First-principles data

1. orthorhombic Sc5Ga2Si (Fmmm): DFT (r2SCAN) density of states within about 0.4 eV of the Fermi level 0.995 states/eV per atom
2. D019 Ni3In, Pt substitutional on In (PtIn), 1 of 6 replaced: BEEF-vdW density of states within about 0.4 eV of the Fermi level 1.253 states/eV per atom, spin polarisation near the Fermi level -19.60 %, largest spin moment on one atom 0.199 μB
3. hexagonal TaMo3Se6Te2 (P-6m2), In substitutional on Mo (InMo) (site 2 of 2), In doping level: 16.7%: HISS density of states within about 0.4 eV of the Fermi level 0.272 states/eV per atom
4. orthorhombic CuGe3As4 (Pmn21): DFT (PBEsol) density of states within about 0.4 eV of the Fermi level 0.372 states/eV per atom